{"formula": "orthorhombic IrTiSi", "sg": "Pnma", "case": "dilute limit of Cu doping", "xc": "DFT-r2SCAN", "E_sol(Cu) [eV]": -0.04, "solution enthalpy ΔH_sol of Cu at the solid solubility limit [eV]": 0.06, "lattice volume change per dissolved copper atom [Å3]": -2.1, "heat of solution at saturation minus that from the element [eV]": 0.10}
{"formula": "trigonal MoHf2C3", "sg": "P-3m1", "case": "dilute limit of Cu doping", "xc": "DFT-r2SCAN", "E_sol(Cu) [eV]": 2.02, "solution enthalpy ΔH_sol of Cu at the solid solubility limit [eV]": 2.02, "lattice volume change per dissolved copper atom [Å3]": 8.3, "heat of solution at saturation minus that from the element [eV]": 0.00}
{"formula": "hexagonal Nb2MgB6", "sg": "P6/mmm", "case": "dilute limit of Cu doping", "xc": "DFT-r2SCAN", "E_sol(Cu) [eV]": 1.47, "solution enthalpy ΔH_sol of Cu at the solid solubility limit [eV]": 1.62, "lattice volume change per dissolved copper atom [Å3]": -1.2, "heat of solution at saturation minus that from the element [eV]": 0.15}
{"formula": "L21 SnFeCo2", "case": "dilute limit of Cu doping", "xc": "DFT-r2SCAN", "E_sol(Cu) [eV]": 0.27, "solution enthalpy ΔH_sol of Cu at the solid solubility limit [eV]": 0.27, "lattice volume change per dissolved copper atom [Å3]": -3.9, "heat of solution at saturation minus that from the element [eV]": 0.00}
{"formula": "ScAu4", "sg": "I4/m", "case": "dilute Cu solute", "xc": "DFT-r2SCAN", "E_sol(Cu) [eV]": 0.27, "solution enthalpy ΔH_sol of Cu at the solid solubility limit [eV]": 0.27, "lattice volume change per dissolved copper atom [Å3]": -4.7, "heat of solution at saturation minus that from the element [eV]": 0.01}
{"formula": "tetragonal GaRu4Zr3", "sg": "P4/mmm", "case": "dilute limit of Cu doping", "xc": "DFT-r2SCAN", "E_sol(Cu) [eV]": 0.65, "solution enthalpy ΔH_sol of Cu at the solid solubility limit [eV]": 0.65, "lattice volume change per dissolved copper atom [Å3]": 0.2, "heat of solution at saturation minus that from the element [eV]": 0.00}
{"formula": "Ti3C", "sg": "Immm", "case": "dilute Cu solute", "xc": "DFT-r2SCAN", "E_sol(Cu) [eV]": 1.25, "solution enthalpy ΔH_sol of Cu at the solid solubility limit [eV]": 1.60, "lattice volume change per dissolved copper atom [Å3]": -5.9, "heat of solution at saturation minus that from the element [eV]": 0.35}
{"formula": "tetragonal WTa2", "sg": "I4/mmm", "case": "dilute limit of Cu doping", "xc": "DFT-r2SCAN", "E_sol(Cu) [eV]": 0.48, "solution enthalpy ΔH_sol of Cu at the solid solubility limit [eV]": 0.48, "lattice volume change per dissolved copper atom [Å3]": -2.8, "heat of solution at saturation minus that from the element [eV]": 0.00}
{"formula": "monoclinic ordered Ta2.5Nb2.5Mo", "sg": "C2/m", "case": "dilute limit of Cu doping", "xc": "DFT-r2SCAN", "E_sol(Cu) [eV]": 0.29, "solution enthalpy ΔH_sol of Cu at the solid solubility limit [eV]": 0.32, "lattice volume change per dissolved copper atom [Å3]": -5.6, "heat of solution at saturation minus that from the element [eV]": 0.03}
{"formula": "beta-tungsten", "case": "dilute limit of Cu doping", "xc": "DFT-r2SCAN", "E_sol(Cu) [eV]": 1.18, "solution enthalpy ΔH_sol of Cu at the solid solubility limit [eV]": 1.18, "lattice volume change per dissolved copper atom [Å3]": -4.9, "heat of solution at saturation minus that from the element [eV]": 0.00}
{"formula": "hexagonal AlNb2B6", "sg": "P6/mmm", "case": "dilute limit of Cu doping", "xc": "DFT-r2SCAN", "E_sol(Cu) [eV]": 0.33, "solution enthalpy ΔH_sol of Cu at the solid solubility limit [eV]": 0.96, "lattice volume change per dissolved copper atom [Å3]": -2.5, "heat of solution at saturation minus that from the element [eV]": 0.63}
{"formula": "hexagonal Nb5N6", "sg": "P63/mcm", "case": "dilute limit of Cu doping", "xc": "DFT-r2SCAN", "E_sol(Cu) [eV]": 0.66, "solution enthalpy ΔH_sol of Cu at the solid solubility limit [eV]": 0.66, "lattice volume change per dissolved copper atom [Å3]": -1.1, "heat of solution at saturation minus that from the element [eV]": 0.00}
{"formula": "FeIr2", "sg": "Immm", "case": "dilute Cu solute", "xc": "DFT-r2SCAN", "E_sol(Cu) [eV]": 0.23, "solution enthalpy ΔH_sol of Cu at the solid solubility limit [eV]": 0.23, "lattice volume change per dissolved copper atom [Å3]": -1.9, "heat of solution at saturation minus that from the element [eV]": 0.00}
{"formula": "orthorhombic Ir3Co4", "sg": "Immm", "case": "dilute limit of Cu doping", "xc": "DFT-r2SCAN", "E_sol(Cu) [eV]": 0.09, "solution enthalpy ΔH_sol of Cu at the solid solubility limit [eV]": 0.09, "lattice volume change per dissolved copper atom [Å3]": -2.4, "heat of solution at saturation minus that from the element [eV]": 0.00}
{"formula": "tetragonal Hf2N (dihafnium nitride)", "sg": "P42/mnm", "case": "dilute limit of Cu doping", "xc": "DFT-r2SCAN", "E_sol(Cu) [eV]": 2.10, "solution enthalpy ΔH_sol of Cu at the solid solubility limit [eV]": 2.64, "lattice volume change per dissolved copper atom [Å3]": 17.2, "heat of solution at saturation minus that from the element [eV]": 0.54}
{"formula": "rhombohedral ordered Hf0.75Ti0.25N", "sg": "R-3m", "case": "dilute limit of Cu doping", "xc": "DFT-r2SCAN", "E_sol(Cu) [eV]": 1.14, "solution enthalpy ΔH_sol of Cu at the solid solubility limit [eV]": 1.14, "lattice volume change per dissolved copper atom [Å3]": -1.4, "heat of solution at saturation minus that from the element [eV]": 0.00}
{"formula": "orthorhombic CoFeZr", "sg": "Imma", "case": "dilute limit of Cu doping", "xc": "DFT-r2SCAN", "E_sol(Cu) [eV]": -0.01, "solution enthalpy ΔH_sol of Cu at the solid solubility limit [eV]": 0.13, "lattice volume change per dissolved copper atom [Å3]": -6.9, "heat of solution at saturation minus that from the element [eV]": 0.13}
{"formula": "Cu3Au-type Ir3Hf", "case": "dilute limit of Cu doping", "xc": "DFT-r2SCAN", "E_sol(Cu) [eV]": 0.20, "solution enthalpy ΔH_sol of Cu at the solid solubility limit [eV]": 0.20, "lattice volume change per dissolved copper atom [Å3]": -1.5, "heat of solution at saturation minus that from the element [eV]": 0.00}
{"formula": "tetragonal MoZrN", "sg": "P4/nmm", "case": "dilute limit of Cu doping", "xc": "DFT-r2SCAN", "E_sol(Cu) [eV]": 1.14, "solution enthalpy ΔH_sol of Cu at the solid solubility limit [eV]": 1.14, "lattice volume change per dissolved copper atom [Å3]": -3.0, "heat of solution at saturation minus that from the element [eV]": 0.00}
{"formula": "Nb5Si3", "sg": "P63/mcm", "case": "dilute Cu solute", "xc": "DFT-r2SCAN", "E_sol(Cu) [eV]": 0.65, "solution enthalpy ΔH_sol of Cu at the solid solubility limit [eV]": 0.72, "lattice volume change per dissolved copper atom [Å3]": -0.1, "heat of solution at saturation minus that from the element [eV]": 0.07}
{"formula": "HfTa5C5", "sg": "C2/m", "case": "dilute Cu solute", "xc": "DFT-r2SCAN", "E_sol(Cu) [eV]": 2.27, "solution enthalpy ΔH_sol of Cu at the solid solubility limit [eV]": 2.27, "lattice volume change per dissolved copper atom [Å3]": -0.2, "heat of solution at saturation minus that from the element [eV]": 0.00}
{"formula": "monoclinic Rh7Ru3", "sg": "C2/m", "case": "dilute limit of Cu doping", "xc": "DFT-r2SCAN", "E_sol(Cu) [eV]": -0.16, "solution enthalpy ΔH_sol of Cu at the solid solubility limit [eV]": -0.16, "lattice volume change per dissolved copper atom [Å3]": -1.4, "heat of solution at saturation minus that from the element [eV]": 0.00}
{"formula": "monoclinic Hf6C5N", "sg": "C2/m", "case": "dilute limit of Cu doping", "xc": "DFT-r2SCAN", "E_sol(Cu) [eV]": 2.19, "solution enthalpy ΔH_sol of Cu at the solid solubility limit [eV]": 2.24, "lattice volume change per dissolved copper atom [Å3]": 10.7, "heat of solution at saturation minus that from the element [eV]": 0.05}
{"formula": "hexagonal Ta5Si3N", "sg": "P63/mcm", "case": "dilute limit of Cu doping", "xc": "DFT-r2SCAN", "E_sol(Cu) [eV]": 0.45, "solution enthalpy ΔH_sol of Cu at the solid solubility limit [eV]": 0.58, "lattice volume change per dissolved copper atom [Å3]": -0.2, "heat of solution at saturation minus that from the element [eV]": 0.13}
{"formula": "monoclinic Ir5Co3", "sg": "C2/c", "case": "dilute limit of Cu doping", "xc": "DFT-r2SCAN", "E_sol(Cu) [eV]": 0.31, "solution enthalpy ΔH_sol of Cu at the solid solubility limit [eV]": 0.31, "lattice volume change per dissolved copper atom [Å3]": -2.2, "heat of solution at saturation minus that from the element [eV]": 0.00}
{"formula": "monoclinic Ti4C3", "sg": "C2/m", "case": "dilute limit of Cu doping", "xc": "DFT-r2SCAN", "E_sol(Cu) [eV]": 1.63, "solution enthalpy ΔH_sol of Cu at the solid solubility limit [eV]": 1.67, "lattice volume change per dissolved copper atom [Å3]": 11.3, "heat of solution at saturation minus that from the element [eV]": 0.04}
{"formula": "rhombohedral Ti2ZrC2", "sg": "R-3m", "case": "dilute limit of Cu doping", "xc": "DFT-r2SCAN", "E_sol(Cu) [eV]": 0.53, "solution enthalpy ΔH_sol of Cu at the solid solubility limit [eV]": 0.90, "lattice volume change per dissolved copper atom [Å3]": 8.4, "heat of solution at saturation minus that from the element [eV]": 0.37}
{"formula": "cubic NbTi3N4", "sg": "Pm-3m", "case": "dilute limit of Cu doping", "xc": "DFT-r2SCAN", "E_sol(Cu) [eV]": 1.20, "solution enthalpy ΔH_sol of Cu at the solid solubility limit [eV]": 1.20, "lattice volume change per dissolved copper atom [Å3]": -1.9, "heat of solution at saturation minus that from the element [eV]": 0.00}
{"formula": "alpha-diniobium carbide", "sg": "Pnma", "case": "dilute limit of Cu doping", "xc": "DFT-r2SCAN", "E_sol(Cu) [eV]": 2.60, "solution enthalpy ΔH_sol of Cu at the solid solubility limit [eV]": 2.60, "lattice volume change per dissolved copper atom [Å3]": -4.0, "heat of solution at saturation minus that from the element [eV]": 0.00}
{"formula": "CrCo4", "sg": "I4/m", "case": "dilute Cu solute", "xc": "DFT-r2SCAN", "E_sol(Cu) [eV]": -0.09, "solution enthalpy ΔH_sol of Cu at the solid solubility limit [eV]": -0.09, "lattice volume change per dissolved copper atom [Å3]": -0.5, "heat of solution at saturation minus that from the element [eV]": 0.00}